DFT results

Q: What does PBE give for ordered PbZr₀.₅Hf₀.₅O₃ (Cm) (remark: doubtful)?
A: The shortest Pb–X distance (X any atom) is 2.455 Å.

Q: What does rVV10 give for TiSnPb₂S₆ (Pm)?
A: The shortest Pb–X distance (X any atom) is 2.849 Å.

Q: What does PBEsol give for lead titanate (R3m) (remark: doubtful)?
A: The shortest Pb–X distance (X any atom) is 2.520 Å.